{"compound": "clean C54-TiSi2(001) slab", "system": "surface Si atom (bonded to 2 Si and 2 Ti, and to O of the adsorbate; 0.1 Å below the adsorbate-free surface's top heavy atom) beside reacted O2 (split into 2 × O (on Si and Ti)), coverage = 0.64/nm2", "method": "r2SCAN+rVV10", "remark": "the thin slab distorts; the surface is metastable, as it has a lower form; other products may be lower", "shortest bond length Si-Si [Å]": 2.40, "longest bond length Si-Si [Å]": 2.45, "shortest bond length Si-Ti [Å]": 2.58, "longest bond length Si-Ti [Å]": 2.62, "bond length Si-O (to the adsorbate) [Å]": 1.74}
{"compound": "bare Si(100) in the p(2×2) buckled-dimer reconstruction", "system": "surface Si atom (bonded to 3 Si, and to Cl of the adsorbate; 0.3 Å below the adsorbate-free surface's top heavy atom; one of 3 alike) beside reacted InCl3 (split into In (on Si) and 3 × Cl (on Si)), coverage = 0.85/nm2", "method": "r2SCAN+rVV10", "remark": "other products may be lower", "shortest bond length Si-Si [Å]": 2.35, "longest bond length Si-Si [Å]": 2.42, "bond length Si-Cl (to the adsorbate) [Å]": 2.09}